Formula, Space group, Method, Pressure dependence ∂νi/∂P of the highest-frequency vibration [cm-1/GPa], Grüneisen constant of the highest-frequency vibration, Minimum mode Grüneisen parameter for frequencies at or above 50 cm-1, Bulk modulus [GPa]
trigonal Ti₆CN, "P-31c, #163", r²SCAN, 4.9, 1.29, -1.9, 159